DFT results

When a random alloy of SrW0.5Mo0.5O4 (I41/a) is calculated with r²SCAN, the mixing energy is 0.1 meV/atom, the interaction parameter is 0.002 eV per shared site, the density is 5.51 g/cm³ and the volume above Vegard's law is 0.0 %.
When a random alloy of Co0.492Pt0.508 (Fm-3m) is calculated with r²SCAN, the mixing energy is -77.6 meV/atom, the interaction parameter is -0.311 eV per shared site, the net spin moment is 1.16 μB/atom, the density is 15.86 g/cm³ and the volume above Vegard's law is 3.4 %.
We ran r²SCAN on a substitutionally disordered alloy of Ir0.125Ti0.875O2 (Pbca, no. 61) and found that its mixing energy is 22.2 meV/atom, its interaction parameter is 0.608 eV per shared site, its density is 5.01 g/cm³ and its volume above Vegard's law is 0.2 %.
When a substitutionally disordered alloy of CuB0.25Ga0.75Se2 (I-42d, no. 122) is calculated with r²SCAN, the mixing energy is 17.8 meV/atom, the interaction parameter is 0.381 eV per shared site, the density is 5.60 g/cm³ and the volume above Vegard's law is 0.0 %.
We ran r²SCAN on a substitutionally disordered alloy of Ru0.133Ga0.867As (F-43m, no. 216) and found that its mixing energy is 60.8 meV/atom, its interaction parameter is 1.052 eV per shared site, its density is 5.49 g/cm³ and its volume above Vegard's law is 0.6 %.
When a substitutionally disordered alloy of ScP0.25V0.75O4 (I41/amd, no. 141) is calculated with r²SCAN, the mixing energy is 3.0 meV/atom, the interaction parameter is 0.095 eV per shared site, the density is 3.76 g/cm³ and the volume above Vegard's law is 0.0 %.
When a substitutionally disordered alloy of GdSc0.375Ga0.625O3 (Pnma, no. 62) is calculated with r²SCAN, the mixing energy is 6.9 meV/atom, the interaction parameter is 0.146 eV per shared site, the net spin moment is 0.00 μB/atom, the density is 7.54 g/cm³ and the volume above Vegard's law is 0.1 %.
When a random alloy of Cu2CdSnSeS3 (I-42m) is calculated with r²SCAN, the mixing energy is 3.5 meV/atom, the interaction parameter is 0.037 eV per shared site, the density is 5.04 g/cm³ and the volume above Vegard's law is -0.1 %.